First-principles data

hydrogenated amorphous silicon carbonitride (a-SiCN:H, 39 at.% H, Si36N22C28H54 cell), reaction Si-H + HCl → Si-Cl + H2 of one molecule with one Si-H bond, at one 1.49 Å bond picked as typical, with the attacked Si bonded to 2 H and 2 C, and the leaving H to 1 Si, with the molecule beside it, before it reacts | r2SCAN+rVV10 (remark: the glass is a bond-switching model) | distance from the attacked Si to the leaving H: 1.49 Å | distance from the attacked Si to the molecule's Cl: 4.02 Å | distance from the molecule's Cl to the transferred H: 1.37 Å | distance from the leaving H to the transferred H: 4.21 Å